{"formula": "the gas-phase reaction Mg(OiPr)2 + NH3 → Mg(NH2)(OiPr) + iPrOH", "xc": "r²SCAN-D4//PBE0-D3(BJ)", "remark": "not checked against measurements", "heat of reaction at 298 K (ΔH, negative if exothermic) [kJ/mol]": 61.8}
{"formula": "gas-phase reaction GeH3Ph → GeH2 + C6H6", "xc": "r²SCAN-D4//PBE0-D3(BJ)", "remark": "not checked against measurements", "heat of reaction at 298 K (ΔH, negative if exothermic) [kJ/mol]": 148.0}